Computed values

* Mg2In in P-1: r2SCAN electronic density of states at the Fermi level N(EF) 0.38 per eV per atom
* ScFe4Zn8 in I4/mmm: r2SCAN electronic density of states at the Fermi level N(EF) 0.59 per eV per atom